We ran r²SCAN on N_i in zinc blende GaAs (defect charge -1, Cs point symmetry) and found that its bond length r(N–As) at the defect centre (64-site cell, one-point Brillouin-zone sampling) is 1.840 angstrom and its total spin moment m_spin is 0 μ_B.